{"formula": "Ba6P3S", "sg": "P21/c", "xc": "r²SCAN+rVV10", "magnetization [T]": 0.031, "spin polarization at the Fermi level [%]": 90}
{"formula": "RhPb2", "sg": "I4/mcm", "xc": "r²SCAN", "occupation n_4d per Rh atom": 8.5, "DOS-weighted average of E − E_F over occupied Rh 4d states [eV]": -2.21, "occupation n_6s per Pb atom": 1.6, "DOS-weighted average of E − E_F over occupied Pb 6s states [eV]": -8.53, "occupation n_6p per Pb atom": 2.3, "DOS-weighted average of E − E_F over occupied Pb 6p states [eV]": -3.27}
{"formula": "KNaGeF6", "sg": "Pnma", "xc": "r²SCAN", "effective mass of electrons [mₑ]": 0.66}
{"formula": "Zr5Rh2Al4", "sg": "Pbam", "xc": "r²SCAN", "occupation n_4d per Zr atom": 3.1, "DOS-weighted average of E − E_F over occupied Zr 4d states [eV]": -2.32, "occupation n_4d per Rh atom": 8.3, "DOS-weighted average of E − E_F over occupied Rh 4d states [eV]": -3.39, "occupation n_3p per Al atom": 2.3, "DOS-weighted average of E − E_F over occupied Al 3p states [eV]": -2.72}
{"formula": "Y4Pd15In", "sg": "P4/mmm", "xc": "r²SCAN", "mean Bader basin volume V_Bader of Y [Å^3]": 13.2, "mean Bader basin volume V_Bader of Pd [Å^3]": 18.1, "mean Bader basin volume V_Bader of In [Å^3]": 14.8}
{"formula": "Ca2Ni3SnGe", "sg": "Pmma", "xc": "r²SCAN", "ε_2^inter(0.5 eV)": 51, "ε_2^inter(0.75 eV)": 31, "ε_2^inter(1 eV)": 26, "ε_2^inter(1.25 eV)": 34, "ε_2^inter(1.5 eV)": 23, "ε_2^inter(2 eV)": 14}
{"formula": "Mg6Sn5Bi", "sg": "Immm", "case": "119Sn Mössbauer spectrum", "xc": "r²SCAN", "⟨δ⟩ relative to CaSnO3 or SnO2 [mm/s]": 2.48}
{"formula": "Pd5Te2", "sg": "C2/c", "xc": "r²SCAN", "Pd 4d PDOS at E_F (states/eV/Pd atom)": 0.27, "Te 5s PDOS at E_F (states/eV/Te atom)": 0.051, "Te 5p PDOS at E_F (states/eV/Te atom)": 0.39}